{"formula": "C₆H₅AgN₂O₂S", "sg": "P2₁/c", "xc": "r2SCAN+rVV10", "shortest C–H bond length [Å]": 1.08, "shortest C–O bond length [Å]": 1.24, "shortest C–N bond length [Å]": 1.33, "shortest C–S bond length [Å]": 1.76, "shortest Ag–N bond length [Å]": 2.24}
{"formula": "half-Heusler ErPtBi", "xc": "r²SCAN", "shortest Er–Pt bond length [Å]": 2.88, "shortest Pt–Bi bond length [Å]": 2.88}
{"formula": "Ta₄C₃", "sg": "C2/m", "xc": "r²SCAN", "shortest Ta–C bond length [Å]": 2.14}
{"formula": "Y₄CuGa₃", "sg": "P4/mmm", "xc": "r²SCAN", "shortest Y–Cu bond length [Å]": 3.06, "shortest Y–Ga bond length [Å]": 3.06}